The (201) surface plane of Nb6ReAu (space group Pm-3, #200) was studied in r2SCAN meta-GGA, where its work function φ equals 4.1 eV.
LaNiIn (space group P-62m, #189) was studied in r2SCAN+rVV10, where its net magnetization equals 0.0 μB per atom.
Within r2SCAN meta-GGA, the (11-20) surface plane of Sc2Pd3Sn (space group P-3m1, #164) (remark: on (11−20), next to Pd and Sc) is found to have a r2SCAN final-state (FS) energy of CH4 split into neighbouring adsorbates of -0.19 eV.
Within r2SCAN meta-GGA, the (311) surface plane of ordered Ge0.125Si0.875 (space group P-43m, #215) is found to have an E_surf of 1.4 J/m^2.
Within r2SCAN+rVV10, K2Si (space group R-3m) is found to have a density of 1.58 g/cm^3, a decomposition energy ΔE_d (compound minus competing phases) of 143 meV atom⁻¹, an E_coh per atom of 2.17 eV per atom and a N(E_F) of 0.39 per eV per atom.
Within r2SCAN+rVV10, Y2MgSe4 spinel is found to have a heat of formation of -2.0 eV per atom.
Within r2SCAN+rVV10, BaCuTe2 (space group P4/nmm, #129) is found to have a heat of formation of -1.1 eV per atom.
CrB (space group Cmcm) (no spin) was studied in r2SCAN meta-GGA, where its density equals 6.35 g/cm^3, its E_coh per atom equals 5.25 eV per atom and its N(E_F) equals 0.61 per eV per atom. In the lab, CrB (orthorhombic (ξ), Cmcm) shows a density of 6.05 g/cm³ (pycnometry).
The (001) surface of Co3RuGa4 (space group Pmmm) was studied in RPBE, where its carbon adsorption energy calculated with the RPBE functional equals 2.183 eV, its RPBE adsorption energy of CH3 equals 1.02 eV and its energy of adsorption of C minus that of CH3 using the Hammer–Hansen–Nørskov revised PBE (RPBE) functional equals 1.17 eV.
Rb3K(TeO3)2 (space group P-3m1) was studied in r2SCAN meta-GGA, where its density equals 4.00 g/cm^3, its decomposition energy ΔE_d (compound minus competing phases) equals 2 meV atom⁻¹ and its E_coh per atom equals 3.67 eV per atom.
Interstitial He in Sc5S6 (space group C2/m, #12) was studied in r2SCAN meta-GGA, where its E_b of one added He atom equals -0.48 eV, its relaxation volume Ω_rel of an interstitial helium atom equals 4.1 Å³ and its difference in total cell magnetic moment (with minus without one interstitial He atom) equals 0.00 Bohr magnetons.
Interstitial Cu in InGa2AlO6 (space group C2/c, #15) was studied in the study of a defect (r2SCAN, against HSE06's band edges), where its defect formation enthalpy at mid-gap E_F under the growth conditions most favourable to the defect equals 1.55 eV and its copper interstitial defect formation energy relative to the pure element, with the Fermi level at midgap equals 1.55 eV.
Within GGA-PBEsol, Ti7AgAl24 (space group P4/mmm, #123) (compare: mixture) is found to have a PBEsol equilibrium volume of 15.66 A^3/atom and a PBEsol formation enthalpy ΔH_f at 0 K of -0.343 eV per atom.
Within r2SCAN meta-GGA, the (011) surface plane of BaMn2O3 (space group Immm, #71) is found to have an E_surf of 0.8 J/m^2.
Within r2SCAN meta-GGA, monoclinic Nb6C5 is found to have a modulus of rigidity (G) of 168 GPa and an elastic modulus (E) of 412 GPa.
Within r2SCAN meta-GGA, the (211) surface plane of Heusler Ni2TaGa (ISPIN = 1) is found to have an E_surf of 2.3 J/m^2.